Calculated properties

the reaction (CH3)2NNH2* → CH3N(CH2)NH2* + H* on Rh(111) precovered with 6.0 Cl per nm², 1.01 nm² cell by optB88-vdW//rev-vdW-DF2 (remark: the same calculation in rev-vdW-DF2 missed its lab check on clean surfaces' barriers) → activation energy from the adsorbed reactant 0.79 eV, ΔΔE_TS (covered − clean, each vs. gas phase) 0.02 eV
SiH3N(CH3)2* → N(CH3)2* + SiH3* on Si-terminated TaSi2(10-12) with 7.9 CH3 nm⁻² preadsorbed, slab cell with a surface area of 1.53 nm² by r²SCAN+rVV10//rev-vdW-DF2 (remark: the same calculation in rev-vdW-DF2 missed its lab check on clean surfaces' barriers; the surface itself rearranges; an adsorbed state may be short-lived; it may split as it lands; the layer has a lower arrangement that the search missed; the saddle has no imaginary mode on a rigid slab; the layer rearranges into a higher form than its reference, and a lower one may exist) → activation energy from the adsorbed reactant 1.48 eV
elementary step HCOOH* → HCOO* + H* on the Ru(0001) surface precovered by 1.3 chd nm⁻², 1.59 nm² cell, chd: 1,3-cyclohexadiene by optB88-vdW//rev-vdW-DF2 (remark: the same calculation in rev-vdW-DF2 missed its lab check on clean surfaces' barriers; the search may have missed a lower arrangement of the layer) → activation energy from the adsorbed reactant 0.18 eV, reverse Ea relative to isolated adsorbed products 1.32 eV
Mo(CH2CHCH2)4* dissociation into Mo(CH2CHCH2)3* and CH2CHCH2* on Mo(110) with 9.1 preadsorbed NH per nm², slab cell with a surface area of 1.75 nm² by r²SCAN+rVV10//rev-vdW-DF2 (remark: the same calculation in rev-vdW-DF2 missed its lab check on clean surfaces' barriers; the layer rearranges into a higher form than its reference, and a lower one may exist; the layer has a lower arrangement that the search missed) → activation energy from the adsorbed reactant 0.55 eV
Mo(PF3)6* → Mo(PF3)5* + PF3* on silicon-terminated tetragonal MoSi2(112) with 2.4 preadsorbed H/nm², slab cell with a surface area of 1.65 nm² by rev-vdW-DF2 (remark: this method missed its lab check on clean surfaces' barriers) → activation energy from the adsorbed reactant 1.28 eV, transition-state level on the energy profile, with the gas-phase reactant as zero 0.73 eV, ΔΔE_TS (covered − clean, each vs. gas phase) -0.10 eV
Si3H8(ads) → SiH3SiH2SiH2(ads) + H(ads) on Si-terminated PtSi(011), axes b < a < c, at an F precoverage of 5.1 nm⁻², slab cell with a surface area of 1.58 nm² by optB88-vdW//rev-vdW-DF2 (remark: the same calculation in rev-vdW-DF2 missed its lab check on clean surfaces' barriers; it may split as it lands) → activation energy from the adsorbed reactant 0.48 eV
bond scission in Mo(CO)5* to give Mo(CO)4* and CO* on a β-Mo2N(001) slab terminated by Mo and N atoms by r²SCAN+rVV10//rev-vdW-DF2 (remark: the same calculation in rev-vdW-DF2 missed its lab check; only an estimate, as no saddle converged) → activation energy from the adsorbed reactant 0.02 eV
reaction NH3* → NH2* + H* on Ru/Si-terminated CsCl-type RuSi(110) precovered with 6.2 N per nm², slab cell with a surface area of 0.97 nm² by optB88-vdW//rev-vdW-DF2 (remark: the same calculation in rev-vdW-DF2 missed its lab check on clean surfaces' barriers; the surface itself rearranges) → activation energy from the adsorbed reactant 1.32 eV, ΔΔE_TS (covered − clean, each vs. gas phase) -0.45 eV
PF2_ads → PF_ads + F_ads on silicon-terminated Mo5Si3(110) by r²SCAN+rVV10//rev-vdW-DF2 (remark: the same calculation in rev-vdW-DF2 missed its lab check) → activation energy from the adsorbed reactant 0.93 eV
AlH2Br* dissociation to AlH2* + Br* at the (110) surface of tungsten by optB88-vdW//rev-vdW-DF2 (remark: the same calculation in rev-vdW-DF2 missed its lab check) → activation energy from the adsorbed reactant 0.47 eV, transition-state level on the energy profile, with the gas-phase reactant as zero -2.82 eV
transfer of one chlorine atom from Al(CH3)2Cl* to the surface, leaving Al(CH3)2*, on CoAl(110) (Al/Co-terminated, 3.3 preadsorbed PF3/nm²), slab cell with a surface area of 0.91 nm² by r²SCAN+rVV10//rev-vdW-DF2 (remark: the same calculation in rev-vdW-DF2 missed its lab check on clean surfaces' barriers; an adsorbate has partly split; the energy of spin polarization is rev-vdW-DF2's; the saddle is mainly another motion than the bond's breaking; the slab's lower magnetic state isn't used) → activation energy from the adsorbed reactant 0.28 eV
reaction CuI* → Cu* + I* on Al/Cu-terminated θ-CuAl2(101) by RPBE//rev-vdW-DF2 → activation energy from the adsorbed reactant 0.03 eV, transition-state level on the energy profile, with the gas-phase reactant as zero -2.52 eV
CH3CH2CH2C_ads → CH3CH2CHC_ads + H_ads on aluminum-terminated Ni2Al3(10-11) by optB88-vdW//rev-vdW-DF2 (remark: the same calculation in rev-vdW-DF2 missed its lab check) → activation energy from the adsorbed reactant 1.09 eV
surface step Al(C2H5)3I* → Al(C2H5)2I* + C2H5* on Al-terminated ZrAl3(110) with the D0₂₃ structure by RPBE//rev-vdW-DF2 (remark: an earlier saddle may be higher; a reactant or product has no intact minimum) → activation energy from the adsorbed reactant 0.42 eV
the reaction Al(CH3)2Cl* → Al(CH3)2* + Cl* on Al/Ni-terminated NiAl(110) precovered with 3.0 Me-amd per nm², 1.64 nm² cell, Me-amd: N,N'-dimethylacetamidinate by RPBE//rev-vdW-DF2 (remark: the reactant is unbound in this method, so this means little) → activation energy from the adsorbed reactant 3.03 eV
TaF5* → TaF4* + F* over Al-terminated Al3Ta(110) in the presence of 7.2 CH3 per nm², slab cell with a surface area of 1.4 nm² by rev-vdW-DF2 (remark: this method missed its lab check on clean surfaces' barriers; an adsorbed state may be short-lived; the layer has a lower arrangement that the search missed; the saddle has no imaginary mode on a rigid slab; the layer rearranges into a lower form than its reference) → activation energy from the adsorbed reactant 0.32 eV